Computed values

TiHfCSi (space group No. 6) / DFT (PBEsol) / a-axis length: 4.773 angstrom / b-axis lattice constant: 3.224 angstrom / c lattice constant: 7.315 angstrom
thallium indium telluride TlInTe5 (space group No. 82) / PBEsol+SOC (remark: doubtful: it includes the strain energy of another functional's geometry) / energy of mixing ΔE_mix (reference states: In2Te5 and Tl2Te5, both in space group I4/m): 1.368 meV per atom